Computed values

Formula, Case, Functional, Remark, Gibbs energy barrier at 25 °C (largest rise from the reactants or any minimum reached first) [kJ/mol], "Log10 of the Eyring rate per bond in s⁻¹ (25 °C, 1 mol/L of etchant)"
the aqueous cleavage of the Si-N bond of Si(NH2)(OH)2-NH2 (a cluster model of silicon nitride) by HF, "3 further explicit waters, etchant at 1 mol/L, associative path", DLPNO-CCSD(T)/CBS//B3LYP-D4 plus ωB97M-V/SMD solvation, this method missed its lab check; ωB97M-V's Si-N barriers are far below those from measured etch rates, 27.3, 8.0
the aqueous cleavage of the Si-O bond of Si(OH)3-OSi(OH)3 (a cluster model of SiO2) by water (helped by H2PO4⁻), "3 further explicit waters, etchant at 1 mol/L, associative path", ωB97M-V/C-PCM//B3LYP-D4, this method missed its lab check, 69.9, 0.5